First-principles data

Crystal, Symmetry, Case, Theory, Remark, Result
TiSi2, Fddd, "free-standing 0.43 nm diameter [001] nanowire, bulk lattice parameters ordered a < b < c, periodic unit Ti3Si6 with 9 atoms, at 300 K, I ∥ wire axis", DFT (r2SCAN), "not checked against measurements; partly reconstructed from the ideal cut; magnetic here, unlike the bulk, perhaps spuriously; another spin state competes", ballistic electrical conductance for a chemical potential shift of -0.2 eV 0.481 G₀; ballistic electrical conductance for a chemical potential shift of -0.1 eV 0.177 G₀; ballistic electrical conductance for a chemical potential shift of +0.1 eV 0.0816 G₀; ballistic electrical conductance for a chemical potential shift of +0.2 eV 0.468 G₀
"Si(100)-(2×1), with one Cl on each dimer atom", -, "etch step Cl(g) → Cl (on the site's own Si), with the surface's Ge-Si parted (the first reaction of Cl• near the Si-Si back bond of (*Ge)(*Si)SiCl2; once the site has reacted with 1 Cl2; Ge in place of one of the site's Si neighbours), 1.18 nm² cell", r2SCAN+rVV10, includes the strain of a crowded layer; without the halogen atom's spin-orbit coupling, "ZPE correction to E_TS (referenced to the separated reactants) 0.01 eV; ΔE_ZPE of adsorption into the pre-reaction state 0.01 eV; zero-point term in the energy of reaction, referenced to the separated reactants 0.05 eV"
TaSi2, P6_222, "Pd_Si, rich limits from the elemental reference phases or the onset of spontaneous vacancy formation, neglecting secondary compound phases", PBEsol on r2SCAN geometries, not checked against measurements, dissolution energy of Pd from bulk Pd (Ta-rich) -0.11 eV; dissolution energy of Pd from bulk Pd (Si-rich) 0.76 eV
beta-Ga2O3, -, "Al_Ga–Si_Ga, charge +1, at a 6-fold site of Ga and a 4-fold site of Ga, Cs symmetry, local vibrational mode: the highest of 4, mainly a stretch of O-Si", RPBE at r2SCAN's lattice, "its lab check passed, but had no case like this", wave number within the harmonic approximation 883 cm^-1
monoclinic ZrO2, -, "Cr_Zr, charge -1, spin 3/2, about C1 symmetry, nucleus: O with 1 Cr at 1.94 Å and 2 Zr at 2.05 to 2.07 Å, 1.94 Å from the atom with the most spin", hybrid DFT (HSE06), -, local p-channel spin population (PAW-sphere projection) -0.011 electrons
amorphous In-Zn mixed oxide with a molar In-to-Zn ratio of 1:2, -, "O atom (bonded to 1 In and 3 Zn; 3.84 Å from the defect) at interstitial H (charge -1; as a hydroxyl; nearest metals Zn at 2.4 Å, In at 2.5 Å, Zn at 2.6 Å, In at 2.7 Å and Zn at 2.7 Å)", DFT (r2SCAN), "not checked against measurements; a learned potential made the glass; it may ionize in a larger cell; metals trap two of the electrons, and in HSE06 such forms are almost never as stable as charge +1; without the cell's charged background, about 0.2 eV higher per unit of positive charge; with the core hole its sign may differ", initial-state O 1s core-level binding energy shift relative to the O average in the defect-free film 0.18 eV; change in the atom's initial-state O 1s binding energy on introducing the defect 0.01 eV
Sn on W's site beside an adatom of H in free-standing monolayer 2H-WSe2, -, -, hybrid DFT (HSE06), -, most positive stable charge state 1 e; lowest accessible stable charge state q -1 e
"Ge(100)-(2×1), with one OH and one H on each dimer, and every OH on the same side of the row", -, "etch step (*Ge)2(*GeH)Ge(OH) + HCl(g) → (*Ge)2GeCl(OH) + *GeH2 (HCl breaking the Ge-Ge dimer bond), at the Ge that starts bonded to O at 1.80, Ge at 2.44, Ge at 2.45 and Ge at 2.51 Å, whose 2.51 Å bond breaks, 1.28 nm² cell", HSE06-D3(BJ)//r2SCAN+rVV10, not checked against measurements; a proton is already shared or passed in the adsorbed state, adsorption energy ΔE_ads of the unreacted species (more negative = more strongly bound) -0.75 eV
ligand-exchange intermediate for MoBr4(g) + BCl3(g) → MoBr3Cl(g) + BBrCl2(g), -, "triplet state, old and new bonds both present", ωB97X-D3(BJ), -, distance between the B and Br atoms that become bonded in the reaction 2.31 Å; Mayer bond order (MBO) of the B–Br bond created during the reaction 0.54
phosphorus substituted for silicon at the (101) twin boundary in MnP-structured NiSi, -, "solute on the Si site 2.6 Å away from the interface plane, boundary area of 1.01 nm² per solute atom", DFT (r2SCAN), not checked against measurements, segregation energy from substitutional solution in the NiSi bulk (negative when the solute is bound) -0.20 eV
"hydroxylated bixbyite Y2O3(111), with 3.1 bridging OH per nm²", -, "etch step *Y + *OH + HF(g) + NH3(g) → *Y-F + H2O(g) + NH3(g) (HF turning OH into H2O, with NH3 as the proton's relay), surface unit cell of 1.94 nm²", r2SCAN+rVV10, not checked against measurements, ΔE_r from isolated reactants to desorbed products -0.63 eV
a-InGaZnO4 (6.9 OH/nm²), -, "band of the O-H stretch of OH bonded to Al and In (one mode per cell) at the reacting site after the step O-H* + O-AlCl2* → (O)2AlCl* + HCl (earlier: AlCl3 monomer binds at O-H and loses Cl as HCl), 1.2 nm² supercell", r2SCAN+rVV10, "not checked against measurements; one small patch, and a learned potential made the glass; other bonds also changed, which the equation doesn't show; the product may have lower forms", surface-normal component of the infrared intensity per cell 13 km/mol
ZnEt₂ on the pristine InAs(110) surface, -, "not dissociated, surface concentration 0.64E14 cm-2", r2SCAN+rVV10, -, net charge of the adsorbed species by Bader partitioning -0.06 e; vacuum energy level shift on adsorption -0.23 eV
Rh, Fm-3m, "randomly placed V atoms on Rh sites, c = 12.0/100 per lattice site", r2SCAN on PBEsol geometries, -, density of states at the Fermi level 1.0 states/(eV atom)
gaseous InHEt, -, name: ethylhydridoindium, binary-encounter-Bethe (BEB) theory on G0W0 levels//ωB97X-D3(BJ), not checked against measurements, E(σ_max) for electron-impact ionization 69 eV
interstitially incorporated Ni in amorphous GeO2, -, mean over the most stable site of each cell, DD-PBE0 on r2SCAN geometries, not checked against measurements; a learned potential made the glass; charge or spin leaves the guest in some cells; an electronic state is unsure, (0/−1) thermodynamic transition level above the valence band edge 7.44 eV
amorphous In-Ga mixed oxide with a molar In-to-Ga ratio of 1:5, -, "O atom (bonded to 3 Ga; 2.88 Å from the defect) (the lower in coupling of 2 such) at an O vacancy holding two H (charge 0; as two H on metals; the missing O was bonded to 3 Ga; nearest metals Ga at 1.9 Å, Ga at 1.9 Å, Ga at 2.1 Å, Ga at 3.1 Å and Ga at 3.6 Å)", HSE06 on r2SCAN geometries, such values missed their lab check; a learned potential made the glass, ¹⁷O QCC (C_Q) 5.28 MHz
hydroxylated α-Al2O3(0001) surface with 15.3 bridging OH groups per nm², -, "band of the rock of CH3 bonded to Al (mixed with the antisymmetric Al-O stretch of O bonded to three Al; bend of OH bonded to two Al; the highest in wavenumber of 3 such; one mode per cell) at the reacting site after the step O-SiMe3* + Al2Me6 → O-Al2Me5* + SiMe4 (earlier: SiMe3(NMe2) binds at O-H and loses NMe2 as HNMe2), 1.4 nm² supercell", DFT (PBEsol), "not checked against measurements; the product may have lower forms; rough, from few k-points", "I_IR per cell (in-plane, x + y) 140 km/mol"
amorphous In-Ga-Zn oxide (In:Ga:Zn = 2:1:3), -, "O atom (bonded to 2 In and 2 Zn; 2.83 Å from the defect) at interstitial H (charge -1; as H on metal; nearest metals Zn at 1.7 Å, Zn at 1.7 Å, Zn at 2.5 Å, Zn at 2.7 Å and In at 3.0 Å)", DFT (r2SCAN), "not checked against measurements; a learned potential made the glass; usually not the lowest form at this charge; includes a lasting rearrangement of the glass; without the cell's charged background, about 0.2 eV higher per unit of positive charge; with the core hole its sign may differ", initial-state O 1s core-level binding energy shift relative to the O average in the defect-free film 0.61 eV; change in the atom's initial-state O 1s binding energy on introducing the defect 0.04 eV
gaseous V(vinyl)Cl3, -, name: trichloro(vinyl)vanadium, G0W0@ωB97X-D3(BJ)//ωB97X-D3(BJ), not checked against measurements, "ionisation energy of occupied level 7, counted from the highest, degenerate levels grouped 12.5 eV; ionisation energy of occupied level 8, counted from the highest, degenerate levels grouped 12.8 eV; ionisation energy of occupied level 9, counted from the highest, degenerate levels grouped 13.1 eV; ionisation energy of occupied level 10, counted from the highest, degenerate levels grouped 13.2 eV; ionisation energy of occupied level 11, counted from the highest, degenerate levels grouped 13.7 eV; ionisation energy of occupied level 12, counted from the highest, degenerate levels grouped 13.7 eV"
Si dangling bond (backed by two Si and one O) with added SH near the interface of HfO2/SiO2 on Si(001), -, "0.5 Å from the bottom SiO2/Si(001) interface (interface 4), on the Si side", DFT (r2SCAN), one site in one model; shallow levels aren't counted; a lower structure may be missing; its depth differs with its charge, charge state stable for all Fermi levels in the Si band gap 0.00 e
V2AlC, P6_3/mmc, "vacancy-mediated migration of Ni, substituting for Al, as a complex with a vacant Al site", DFT (r2SCAN), not checked against measurements, solute–vacancy binding enthalpy at 0 K (positive when the pair is bound) -0.12 eV
clean (111) surface of Cu, -, "reaction SiH2* → SiH* + H* (further dissociation; following SiH4 → SiH3* + H* and then SiH3* → SiH2* + H*; the grafted Si is bonded to three Cu of the surface), surface cell area 0.88 nm²", r2SCAN+rVV10, -, "R(Si-H) in the transition-state geometry, bond broken 2.02 Å; lower bound on ν‡ (imaginary mode, absolute value) 416 cm^-1"
cyclic C(CHCH3)CHCHCHCH adsorbed on Al-terminated NiAl(100), -, -, r2SCAN+rVV10//rev-vdW-DF2, the same calculation in rev-vdW-DF2 missed its lab check on binding energies, free energy of adsorption with harmonic vibrational contributions at 200 °C and 10 Pa -2.24 eV; free energy of adsorption with harmonic vibrational contributions at 300 °C and 10 Pa -1.95 eV; free energy of adsorption with harmonic vibrational contributions at 400 °C and 10 Pa -1.65 eV